Computed values

Co1 Sn1 Tm1 (space group Pnma, No. 62), (100) facet, outermost layer Tm, subsurface Co; r²SCAN; perpendicular relaxation of the outermost thulium atoms away from the slab's central plane -0.27 Å